DFT results

C₂₂H₁₂S₄ in P-1, #2 (at a pressure of 2 GPa) was studied in r2SCAN+rVV10, where its average electron effective mass equals 2.65 m₀.

Within r2SCAN+rVV10, Bi₂Al₂Te₃S₃ in Pm, #6 is found to have an average electron effective mass of 0.26 m₀.

C9H8BrNO2 in P-1 (at 4 GPa) was studied in r2SCAN+D3(BJ) (remark: doubtful: the cell isn't fully relaxed), where its average electron effective mass equals 4.66 m₀.

Within r2SCAN, Be₂Zn₅S₇ in R3m, #160 is found to have an average electron effective mass of 0.27 m₀.

C4H8N2O2Se in P-1 (at 3 GPa) was studied in HSE06+D3 (remark: doubtful), where its average electron effective mass equals 2.67 m₀.

C₂Cl₄N₃P in Cmcm, #63 (at a pressure of 0.5 GPa) was studied in MS0 (remark: doubtful), where its average electron effective mass equals 4.33 m₀.

Within r2SCAN+D3(BJ), C₂H₈NO₂P in P2₁/c, #14 is found to have an average electron effective mass of 0.88 m₀.

Within PBEsol, Mg₂ZnHg₃O₆ in C2/m, #12 is found to have an average electron effective mass of 0.43 m₀.